Simulation summary

## gas-phase silylation reaction MoI$_4$ + Si$_2$H$_6$ → Mo(SiH$_3$)I$_3$ + SiH$_3$I
ωB97X-D3(BJ) results
ΔS$_{rxn}$ at 298 K and 1 bar: 16.4 J/(mol K)
zero-point energy difference (products minus reactants): 2.3 kJ mol⁻¹

## abstraction Si(CH$_3$)$_4$(g) + Cl(g) → Si(CH$_2$)(CH$_3$)$_3$(g) + HCl(g)
ωB97X-D3(BJ) results
ΔS$_{rxn}$ at 298 K and 1 bar: 54.5 J/(mol K)
zero-point energy difference (products minus reactants): -18.4 kJ mol⁻¹

## the gas-phase protolysis Cu(P(CH3)3)(acac) + N2H4 → Cu(P(CH3)3)(NH2NH) + Hacac, Hacac: acetylacetone (enol), acac: acetylacetonate
ωB97X-D3(BJ) results
ΔS$_{rxn}$ at 298 K and 1 bar: 27.1 J/(mol K)
zero-point energy difference (products minus reactants): -2.3 kJ mol⁻¹

## gas-phase formation of Sn(NH$_2$)$_2$ and HCl from Sn(NH$_2$)Cl and NH$_3$ by protonolysis
ωB97X-D3(BJ) results
ΔS$_{rxn}$ at 298 K and 1 bar: -6.4 J/(mol K)
zero-point energy difference (products minus reactants): -10.8 kJ mol⁻¹

## protolytic ligand substitution of NbF$_5$(g) with CH$_3$C(O)OH(g) that produces Nb(CH$_3$C(O)O)F$_4$(g) and releases HF(g)
ωB97X-D3(BJ) results
ΔS$_{rxn}$ at 298 K and 1 bar: -25.0 J/(mol K)
zero-point energy difference (products minus reactants): -7.9 kJ mol⁻¹

## gas-phase formation of SiHCl(OCH$_3$)$_2$ and HCl from SiHCl$_2$OCH$_3$ and CH$_3$OH by protonolysis
ωB97X-D3(BJ) results
ΔS$_{rxn}$ at 298 K and 1 bar: -12.2 J/(mol K)
zero-point energy difference (products minus reactants): -9.2 kJ mol⁻¹

## the gas-phase ligand exchange Rh(C2H4)2Cp + Al(CH3)3 → Rh(C2H4)2(CH3) + Al(CH3)2Cp
ωB97X-D3(BJ) results
ΔS$_{rxn}$ at 298 K and 1 bar: 6.1 J/(mol K)

## gas-phase reaction between RhH(CO)$_4$ and CF$_3$ yielding Rh(CO)$_4$ and CHF$_3$ by abstraction
ωB97X-D3(BJ) results
ΔS$_{rxn}$ at 298 K and 1 bar: 0.9 J/(mol K)
zero-point energy difference (products minus reactants): 10.6 kJ mol⁻¹

## gas-phase formation of AlH$_3$ and C$_2$H$_6$ from AlH$_2$(C$_2$H$_5$) and H$_2$ by protonolysis
ωB97X-D3(BJ) results
ΔS$_{rxn}$ at 298 K and 1 bar: 0.6 J/(mol K)
zero-point energy difference (products minus reactants): 15.6 kJ mol⁻¹

## the gas-phase ligand exchange RhCl3 + Al(N(CH3)2)3 → Rh(N(CH3)2)Cl2 + Al(N(CH3)2)2Cl
ωB97X-D3(BJ) results
remark: a ground state's spin is unsure
ΔS$_{rxn}$ at 298 K and 1 bar: 38.5 J/(mol K)
zero-point energy difference (products minus reactants): -1.1 kJ mol⁻¹

## gas-phase protolysis NbH3Cp2 + HCl → NbH2Cp2Cl + H2
ωB97X-D3(BJ) results
ΔS$_{rxn}$ at 298 K and 1 bar: -20.7 J/(mol K)
zero-point energy difference (products minus reactants): -6.1 kJ mol⁻¹

## insertion reaction Ta(CH$_3$)$_3$Cl$_2$ + GeH$_2$ → Ta(GeH$_2$CH$_3$)(CH$_3$)$_2$Cl$_2$ in the gas phase
ωB97X-D3(BJ) results
ΔS$_{rxn}$ at 298 K and 1 bar: -148.7 J/(mol K)
zero-point energy difference (products minus reactants): 15.9 kJ mol⁻¹